DFT results

With transition-state theory on rev-vdW-DF2//r2SCAN+rVV10, we obtain for the reaction HfCl4 → HfCl3* + Cl* at a full inhibitor layer of (dimethylamino)trimethylsilane (bound by SiMe3(NMe2) → SiC3H9* + C2H6N*; 1.1 per nm²) on Mo(110), with half a layer of O in threefold hollows (2×1) (1.82 nm² cell, gas at 10 Pa) (remark: not checked against measurements; the product can fall back, so it assumes a further step that takes 1 s; with estimated vibrations) a log10 of the site-normalized net reaction rate in s⁻¹ at 150 °C, with competing channels neglected of -0.7, a log10 of the site-normalized net reaction rate in s⁻¹ at 250 °C, with competing channels neglected of -3.2 and a log10 of the site-normalized net reaction rate in s⁻¹ at 350 °C, with competing channels neglected of -4.8.
With transition-state theory on r2SCAN+rVV10, we obtain for the reaction Mo(PhEt)2 → C16H19Mo* + H* (by C-H scission; Mo(PhEt)2 = bis(ethylbenzene)molybdenum) at a full inhibitor layer of aniline (bound by aniline → C6H6N* + ½ H2; 2.7 per nm²) on bare W(110) (1.48 nm² cell, gas at 10 Pa) (remark: not checked against measurements; a structure isn't fully relaxed; assumes that the H is carried off; with estimated vibrations) a log10 of the site-normalized net reaction rate in s⁻¹ at 150 °C, with competing channels neglected of -1.5, a log10 of the site-normalized net reaction rate in s⁻¹ at 250 °C, with competing channels neglected of -1.8 and a log10 of the site-normalized net reaction rate in s⁻¹ at 350 °C, with competing channels neglected of -2.0.
Calculations on the reaction O-[C5H13O2Si]* + HfCl4 → O-HfCl3* + [C5H13O2Si]Cl at a full inhibitor layer of trimethoxy(propyl)silane (bound by Si(nPr)(OMe)3 + H* → SiC5H13O2* + CH4O; 2.0 per nm²) on amorphous WO$_{3}$, OH coverage 4.1 nm⁻² (native WOx model) (10 Pa gas pressure, 1.46 nm² cell) with transition-state theory on ωB97M-V//r2SCAN+rVV10 (remark: not checked against measurements; from a constrained structure, not a true saddle; one patch of a glass that a learned potential made; the separated products may be too high; with estimated vibrations) yield a log10 of the site-normalized net reaction rate in s⁻¹ at 150 °C, with competing channels neglected of -16.5, a log10 of the site-normalized net reaction rate in s⁻¹ at 250 °C, with competing channels neglected of -13.5 and a log10 of the site-normalized net reaction rate in s⁻¹ at 350 °C, with competing channels neglected of -11.4.
Calculations on the reaction MoOCl4 → MoOCl4* (with its Mo=O added across a bond of the surface's Si, which opens) on α-cristobalite SiO$_{2}$(101) slab terminated with chlorine at 4.9 atoms/nm² (10 Pa gas pressure, 1.63 nm² cell) with transition-state theory on rev-vdW-DF2//r2SCAN+rVV10 (remark: this method missed its lab check on sticking probabilities; the product can fall back, so it assumes a further step that takes 1 s; with estimated vibrations) yield a log10 of the site-normalized net reaction rate in s⁻¹ at 150 °C, with competing channels neglected of -34.1, a log10 of the site-normalized net reaction rate in s⁻¹ at 250 °C, with competing channels neglected of -30.2, a log10 of the site-normalized net reaction rate in s⁻¹ at 350 °C, with competing channels neglected of -27.5 and a log10 of the site-normalized net reaction rate in s⁻¹ at 450 °C, with competing channels neglected of -25.6.
Calculations on the reaction O-H* + Hf(NEtMe)4 → O-Hf(NEtMe)3* + HNEtMe (Hf(NEtMe)4 = tetrakis(ethylmethylamido)hafnium) at a full inhibitor layer of aniline (bound by aniline + OH* → C6H6N* + H2O; 4.2 per nm²), less one molecule per cell, on amorphous HfO2 with 6.7 OH per nm² (1.19 nm² cell, gas at 10 Pa) with transition-state theory on HSE06-D3(BJ)//r2SCAN+rVV10 (remark: not checked against measurements; a surface atom is drawn up, over an unknown barrier; an unconfirmed saddle; crowded by its periodic images; one patch of a glass that a learned potential made; with estimated vibrations) yield a log10 of the site-normalized net reaction rate in s⁻¹ at 150 °C, with competing channels neglected of -8.3, a log10 of the site-normalized net reaction rate in s⁻¹ at 250 °C, with competing channels neglected of -7.6 and a log10 of the site-normalized net reaction rate in s⁻¹ at 350 °C, with competing channels neglected of -7.1.
With transition-state theory on rev-vdW-DF2//r2SCAN+rVV10, we obtain for the reaction Ru(dmpd)* + H2 → RuH(dmpd)* + H* (with that H on an atom that held the fragment) on amorphous Ta$_{2}$O$_{5}$ at an OH density of 4.7 per nm² on which Ru(dmpd)2 has reacted with a surface O-H* to give O-Ru(dmpd)* and Hdmpd (10 Pa gas pressure, 1.27 nm² cell) (remark: not checked against measurements; a lower path may exist; an unconfirmed saddle; one patch of a glass that a learned potential made; the adsorbed and transition states count from slightly different forms of the surface; the precursor's own reaction is doubtful; the product can fall back, so it assumes a further step that takes 1 s; the slab has a lower form; with estimated vibrations) a log10 of the site-normalized net reaction rate in s⁻¹ at 150 °C, with competing channels neglected of -20.0, a log10 of the site-normalized net reaction rate in s⁻¹ at 250 °C, with competing channels neglected of -18.1, a log10 of the site-normalized net reaction rate in s⁻¹ at 350 °C, with competing channels neglected of -16.8 and a log10 of the site-normalized net reaction rate in s⁻¹ at 450 °C, with competing channels neglected of -15.9.
Calculations on the reaction Ru(tmm)(CO)3 → C7H5O3Ru* + H* (by C-H scission; Ru(tmm)(CO)3 = tricarbonyl(trimethylenemethane)ruthenium) at a full inhibitor layer of ethanol (bound by EtOH → C2H5O* + ½ H2; 5.4 per nm²), less one molecule per cell, on pristine Co(0001) (10 Pa gas pressure, 1.47 nm² cell) with transition-state theory on r2SCAN+rVV10 (remark: not checked against measurements; assumes that the H is carried off; from a constrained structure, not a true saddle; the inhibitors move aside, over an unknown barrier; the reference layer relaxed to a lower form; the top may be a constrained point on the way into the layer; with estimated vibrations) yield a log10 of the site-normalized net reaction rate in s⁻¹ at 150 °C, with competing channels neglected of -6.1, a log10 of the site-normalized net reaction rate in s⁻¹ at 250 °C, with competing channels neglected of -5.1 and a log10 of the site-normalized net reaction rate in s⁻¹ at 350 °C, with competing channels neglected of -4.4.
With transition-state theory on optB88-vdW//r2SCAN+rVV10, we obtain for the reaction Ru(tmm)(CO)3 → C7H5O3Ru* + H* (by C-H scission, and then H2O leaves to the gas; Ru(tmm)(CO)3 = tricarbonyl(trimethylenemethane)ruthenium) at a full inhibitor layer of butanethiol (bound by BuSH + OH* → C4H9S* + H2O; 5.7 per nm²), less one molecule per cell, on wurtzite CoO(0001) with 5.7 bridging OH per nm² (a model of cobalt's native oxide) (1.40 nm² cell, gas at 10 Pa) (remark: not checked against measurements; from a constrained structure, not a true saddle; the highest top is that of the by-product's leaving; the true top may be higher; this method nearly closes the oxide's gap; with estimated vibrations) a log10 of the site-normalized net reaction rate in s⁻¹ at 150 °C, with competing channels neglected of -32.8, a log10 of the site-normalized net reaction rate in s⁻¹ at 250 °C, with competing channels neglected of -26.6 and a log10 of the site-normalized net reaction rate in s⁻¹ at 350 °C, with competing channels neglected of -22.5.
With transition-state theory on optB88-vdW//r2SCAN+rVV10, we obtain for the reaction RuO4 → RuO3* + O* at a full inhibitor layer of benzenethiol (bound by PhSH → C6H5S* + ½ H2; 1.9 per nm²) on pristine Ru(0001) (10 Pa gas pressure, 1.57 nm² cell) (remark: not checked against measurements; an unconfirmed saddle; its electronic state is in doubt; the inhibitors move aside, over an unknown barrier; with estimated vibrations) a log10 of the site-normalized net reaction rate in s⁻¹ at 150 °C, with competing channels neglected of 4.3, a log10 of the site-normalized net reaction rate in s⁻¹ at 250 °C, with competing channels neglected of 4.3 and a log10 of the site-normalized net reaction rate in s⁻¹ at 350 °C, with competing channels neglected of 4.2.
With transition-state theory on optB88-vdW//r2SCAN+rVV10, we obtain for the reaction LaCp3 → La(C5H5)2* + C5H5* (LaCp3 = tris(cyclopentadienyl)lanthanum) at a full inhibitor layer of aniline (bound by aniline → C6H6N* + ½ H2; 4.5 per nm²) on clean TiN(100) surface (10 Pa gas pressure, 1.78 nm² cell) (remark: not checked against measurements; a surface atom is drawn up, over an unknown barrier; from a constrained structure, not a true saddle; its electronic state is in doubt; the final products' energy is unknown; with estimated vibrations) a log10 of the site-normalized net reaction rate in s⁻¹ at 150 °C, with competing channels neglected of -83.4, a log10 of the site-normalized net reaction rate in s⁻¹ at 250 °C, with competing channels neglected of -67.7 and a log10 of the site-normalized net reaction rate in s⁻¹ at 350 °C, with competing channels neglected of -57.0.
Calculations on the reaction [C6H6N]* + CoCp(CO)2 → C5H5* + [C6H6N]Co(CO)2 (CoCp(CO)2 = dicarbonyl(cyclopentadienyl)cobalt) at a full inhibitor layer of aniline (bound by aniline → C6H6N* + ½ H2; 5.4 per nm²) on pristine Cu(111) (10 Pa gas pressure, 1.48 nm² cell) with transition-state theory on optB88-vdW//r2SCAN+rVV10 (remark: not checked against measurements; from a constrained structure, not a true saddle; the final products' energy is unknown; the top may be a constrained point on the way into the layer; with estimated vibrations) yield a log10 of the site-normalized net reaction rate in s⁻¹ at 150 °C, with competing channels neglected of -86.6, a log10 of the site-normalized net reaction rate in s⁻¹ at 250 °C, with competing channels neglected of -70.3 and a log10 of the site-normalized net reaction rate in s⁻¹ at 350 °C, with competing channels neglected of -59.2.
Calculations on the reaction Si-H* + Ru(EtCp)2 → Si-Ru(EtCp)* + EtCpH (Ru(EtCp)2 = bis(ethylcyclopentadienyl)ruthenium) at a full inhibitor layer of butanethiol (bound by BuSH + NH2* → C4H9S* + NH3; 3.4 per nm²) on Si(100)-(2×1) with one Si–NH$_{2}$ and one Si–H per dimer and all Si–NH$_{2}$ sites along the same edge of the row (10 Pa gas pressure, 1.18 nm² cell) with transition-state theory on r2SCAN+rVV10 (remark: not checked against measurements; with estimated vibrations) yield a log10 of the site-normalized net reaction rate in s⁻¹ at 150 °C, with competing channels neglected of -26.3, a log10 of the site-normalized net reaction rate in s⁻¹ at 250 °C, with competing channels neglected of -21.9 and a log10 of the site-normalized net reaction rate in s⁻¹ at 350 °C, with competing channels neglected of -18.9.
With transition-state theory on r2SCAN+rVV10, we obtain for the reaction Hf(NMe2)4 → C8H23HfN4* + H* (by C-H scission, on the surface's metal atoms; Hf(NMe2)4 = tetrakis(dimethylamido)hafnium) at a full inhibitor layer of aniline (bound by aniline → C6H6N* + ½ H2; 3.9 per nm²), less one molecule per cell, on bare TaN(100) (cubic, distorted) (10 Pa gas pressure, 1.54 nm² cell) (remark: not checked against measurements; from a constrained structure, not a true saddle; its electronic state is in doubt; the ideal slab's distortion is peculiar to this cell; with estimated vibrations) a log10 of the site-normalized net reaction rate in s⁻¹ at 150 °C, with competing channels neglected of -8.1, a log10 of the site-normalized net reaction rate in s⁻¹ at 250 °C, with competing channels neglected of -8.2 and a log10 of the site-normalized net reaction rate in s⁻¹ at 350 °C, with competing channels neglected of -8.3.
With transition-state theory on optB88-vdW//r2SCAN+rVV10, we obtain for the reaction Hf(NMe2)4 → Hf(NMe2)3* + NMe2* (Hf(NMe2)4 = tetrakis(dimethylamido)hafnium) on bare tetragonal W2N(001), of the β-Mo2N type (1.46 nm² cell, gas at 10 Pa) (remark: r2SCAN+rVV10 missed its lab check on sticking probabilities; its electronic state is in doubt; the product can fall back, so it assumes a further step that takes 1 s; the saddle may be that of another motion; the slab has a lower form; with estimated vibrations) a log10 of the site-normalized net reaction rate in s⁻¹ at 150 °C, with competing channels neglected of -2.4, a log10 of the site-normalized net reaction rate in s⁻¹ at 250 °C, with competing channels neglected of -2.0, a log10 of the site-normalized net reaction rate in s⁻¹ at 350 °C, with competing channels neglected of -1.7 and a log10 of the site-normalized net reaction rate in s⁻¹ at 450 °C, with competing channels neglected of -1.5.
With transition-state theory on optB88-vdW//r2SCAN+rVV10, we obtain for the reaction N-H* + Ru(acac)2(CO)2 → N-Ru(acac)(CO)2* + Hacac (Ru(acac)2(CO)2 = bis(acetylacetonato)dicarbonylruthenium) on a-Si$_{3}$N$_{4}$ with 4.3 NH$_{2}$/nm² and 4.3 NH/nm² (10 Pa gas pressure, 2.33 nm² cell) (remark: r2SCAN+rVV10 missed its lab check on sticking probabilities; its edge-sharing tetrahedra may be unusually reactive; one patch of a glass that a learned potential made; the saddle may be that of another motion; the slab has a lower form) a log10 of the site-normalized net reaction rate in s⁻¹ at 150 °C, with competing channels neglected of -8.1, a log10 of the site-normalized net reaction rate in s⁻¹ at 250 °C, with competing channels neglected of -6.0, a log10 of the site-normalized net reaction rate in s⁻¹ at 350 °C, with competing channels neglected of -4.9 and a log10 of the site-normalized net reaction rate in s⁻¹ at 450 °C, with competing channels neglected of -4.4.
Calculations on the reaction O-H* + HfCl4 → O-HfCl3* + HCl at a full inhibitor layer of acetylacetone (enol) (bound by Hacac + OH* → C5H7O2* + H2O; 2.8 per nm²), less one molecule per cell, on Cu$_{2}$O(100) with 5.6×10¹⁴ cm⁻² bridging OH (copper native oxide model) (10 Pa gas pressure, 1.43 nm² cell) with transition-state theory on rev-vdW-DF2//r2SCAN+rVV10 (remark: not checked against measurements; the inhibitors move aside, over an unknown barrier; with estimated vibrations) yield a log10 of the site-normalized net reaction rate in s⁻¹ at 150 °C, with competing channels neglected of 0.3, a log10 of the site-normalized net reaction rate in s⁻¹ at 250 °C, with competing channels neglected of 2.7 and a log10 of the site-normalized net reaction rate in s⁻¹ at 350 °C, with competing channels neglected of 3.7.
Calculations on the reaction MoO2Cl2 → MoO2Cl* + Cl* at a full inhibitor layer of aniline (bound by aniline → C6H6N* + ½ H2; 3.4 per nm²), less one molecule per cell, on bare W-terminated (0001) WC (10 Pa gas pressure, 0.88 nm² cell) with transition-state theory on optB88-vdW//r2SCAN+rVV10 (remark: not checked against measurements; an upper limit; the layer has a lower form; with estimated vibrations) yield a log10 of the site-normalized net reaction rate in s⁻¹ at 250 °C, with competing channels neglected of 4.2, a log10 of the site-normalized net reaction rate in s⁻¹ at 400 °C, with competing channels neglected of 4.2 and a log10 of the site-normalized net reaction rate in s⁻¹ at 550 °C, with competing channels neglected of 4.1.
Calculations on the reaction O-H* + AsH3 → O-AsH2* + H2 (with that O pulled off the surface in the product's settled form, so that the unit has no bond to the surface) on amorphous Al2O3 with 7.2 OH per nm² (1.11 nm² cell, gas at 10 Pa) with transition-state theory on r2SCAN+rVV10 (remark: this method missed its lab check on sticking probabilities; a lower path may exist; a product has no bond to the surface, and might desorb; includes a surface proton's move; one patch of a glass that a learned potential made; the slab has a lower form) yield a log10 of the site-normalized net reaction rate in s⁻¹ at 150 °C, with competing channels neglected of -17.7, a log10 of the site-normalized net reaction rate in s⁻¹ at 250 °C, with competing channels neglected of -14.3, a log10 of the site-normalized net reaction rate in s⁻¹ at 350 °C, with competing channels neglected of -11.9 and a log10 of the site-normalized net reaction rate in s⁻¹ at 450 °C, with competing channels neglected of -10.2.
Calculations on the reaction HfCp(NMe2)3 → Hf(C5H5)(NMe2)2* + NMe2* (with further changes of bonds; HfCp(NMe2)3 = (cyclopentadienyl)tris(dimethylamido)hafnium) on OH-terminated amorphous InGaZnO$_{4}$ (6.9 OH nm⁻²) (10 Pa gas pressure, 1.16 nm² cell) with transition-state theory on HSE06-D3(BJ)//r2SCAN+rVV10 (remark: r2SCAN+rVV10 missed its lab check on sticking probabilities; a lower path may exist; crowded by its periodic images; one patch of a glass that a learned potential made; other bonds change too; the product can fall back, so it assumes a further step that takes 1 s; the slab has a lower form; with estimated vibrations) yield a log10 of the site-normalized net reaction rate in s⁻¹ at 150 °C, with competing channels neglected of -12.2, a log10 of the site-normalized net reaction rate in s⁻¹ at 250 °C, with competing channels neglected of -9.8, a log10 of the site-normalized net reaction rate in s⁻¹ at 350 °C, with competing channels neglected of -8.3 and a log10 of the site-normalized net reaction rate in s⁻¹ at 450 °C, with competing channels neglected of -9.3.
With transition-state theory on optB88-vdW//r2SCAN+rVV10, we obtain for the reaction MoF6 → MoF5* + F* on pristine Ir(111) (10 Pa gas pressure, 1.02 nm² cell) (remark: r2SCAN+rVV10 missed its lab check on sticking probabilities; a higher saddle may lie on the way; the adsorbed molecule has a nearly broken bond; the product can fall back, so it assumes a further step that takes 1 s; the product is barely a minimum; the saddle may be that of another motion) a log10 of the site-normalized net reaction rate in s⁻¹ at 150 °C, with competing channels neglected of -10.0, a log10 of the site-normalized net reaction rate in s⁻¹ at 250 °C, with competing channels neglected of -10.5, a log10 of the site-normalized net reaction rate in s⁻¹ at 350 °C, with competing channels neglected of -10.8 and a log10 of the site-normalized net reaction rate in s⁻¹ at 450 °C, with competing channels neglected of -11.0.
With transition-state theory on r2SCAN+rVV10, we obtain for the reaction Ru(EtCp)2 → C14H17Ru* + H* (by C-H scission; Ru(EtCp)2 = bis(ethylcyclopentadienyl)ruthenium) at a full inhibitor layer of butanethiol (bound by BuSH → C4H9S* + ½ H2; 7.0 per nm²) on pristine Rh(111) (10 Pa gas pressure, 0.99 nm² cell) (remark: not checked against measurements; a surface atom is drawn up, over an unknown barrier; from a constrained structure, not a true saddle; r2SCAN+rVV10's magnetism here may be an artefact; the final products' energy is unknown; with estimated vibrations) a log10 of the site-normalized net reaction rate in s⁻¹ at 150 °C, with competing channels neglected of -57.7, a log10 of the site-normalized net reaction rate in s⁻¹ at 250 °C, with competing channels neglected of -46.9 and a log10 of the site-normalized net reaction rate in s⁻¹ at 350 °C, with competing channels neglected of -39.6.
With transition-state theory on r2SCAN+rVV10, we obtain for the reaction Si2H6 → SiH3* + SiH3* on bare Ge(100), with buckled dimers (p(2×2)) (1.28 nm² cell, gas at 10 Pa) (remark: this method missed its lab check on sticking probabilities; a higher saddle may lie on the way; a lower path may exist; an unconfirmed saddle; the product may have a lower form; with estimated vibrations) a log10 of the site-normalized net reaction rate in s⁻¹ at 150 °C, with competing channels neglected of -3.1, a log10 of the site-normalized net reaction rate in s⁻¹ at 250 °C, with competing channels neglected of -2.5, a log10 of the site-normalized net reaction rate in s⁻¹ at 350 °C, with competing channels neglected of -2.1 and a log10 of the site-normalized net reaction rate in s⁻¹ at 450 °C, with competing channels neglected of -1.8.
Calculations on the reaction Mo(NtBu)2(NMe2)* + H2 → MoH(NtBu)2* + HNMe2 on amorphous MoO3 with 4.1 OH per nm² (a model of molybdenum's native oxide), carrying the product of O-H* + Mo(NtBu)2(NMe2)2 → O-Mo(NtBu)2(NMe2)* + HNMe2 (10 Pa gas pressure, 1.46 nm² cell) with transition-state theory on optB88-vdW//r2SCAN+rVV10 (remark: not checked against measurements; from a constrained structure, not a true saddle; one patch of a glass that a learned potential made; with estimated vibrations) yield a log10 of the site-normalized net reaction rate in s⁻¹ at 150 °C, with competing channels neglected of -8.1, a log10 of the site-normalized net reaction rate in s⁻¹ at 250 °C, with competing channels neglected of -5.8, a log10 of the site-normalized net reaction rate in s⁻¹ at 350 °C, with competing channels neglected of -4.2 and a log10 of the site-normalized net reaction rate in s⁻¹ at 450 °C, with competing channels neglected of -3.1.
With transition-state theory on r2SCAN+rVV10, we obtain for the reaction Ru(EtCp)2 → C14H17Ru* + H* (by C-H scission; Ru(EtCp)2 = bis(ethylcyclopentadienyl)ruthenium) at a full inhibitor layer of butanethiol (bound by BuSH → C4H9S* + H*; 4.4 per nm²) on bare NiSi(010), in the setting Pnma, whose b is the shortest axis (1.13 nm² cell, gas at 10 Pa) (remark: not checked against measurements; a surface atom is drawn up, over an unknown barrier; from a constrained structure, not a true saddle; the final products' energy is unknown; the slab has a lower form; with estimated vibrations) a log10 of the site-normalized net reaction rate in s⁻¹ at 150 °C, with competing channels neglected of -43.5, a log10 of the site-normalized net reaction rate in s⁻¹ at 250 °C, with competing channels neglected of -35.4 and a log10 of the site-normalized net reaction rate in s⁻¹ at 350 °C, with competing channels neglected of -29.9.